Computed values

| Compound | Symmetry | Theory | Remark | ΔEf [eV/atom] |
|---|---|---|---|---|
| LiHf4InC2 | P-6m2 | PBEsol | - | -0.57 |
| Y4Co4InGa | C2/m | MACE-MPA-0 (machine-learned potential) | - | -0.36 |
| V2CdCl6 | C2/m | r²SCAN+D3(BJ) | not the ground state | -1.61 |
| RbMgInBr6 | P312 | PBEsol | - | -1.42 |
| Be2Cd3Se5 | R3m | rev-vdW-DF2 | - | -0.56 |
| NaLiZnSe2 | P3m1 | LDA | - | -1.01 |
| Ti2NbSn | P4/mmm | PET-OMat-S (machine-learned potential) | - | -0.29 |
| In2GaAlSb2As2 | P1 | r2SCAN | - | -0.34 |
| Hf4PdCu | P4/mmm | vdW-DF-cx | - | -0.34 |
| GaAlN2 | Pmm2 | vdW-DF2 | doubtful: it includes the strain energy of another functional's geometry | -1.10 |
| Ba3Be3AsP2H3 | R3 | PBEsol | - | -0.73 |
| Nb6W | C2/m | MACE-MPA-0 (machine-learned potential) | - | -0.01 |
| Pt2AlGe | Pmc2_1 | PBEsol | - | -0.75 |
| SrAgZn2Si2 | P-3m1 | optB86b-vdW | - | -0.14 |
| Ba6HfO8 | Fm-3m | PBEsol | - | -2.83 |
| Fr2K2OBrCl | I4mm | HSE06 | - | -1.55 |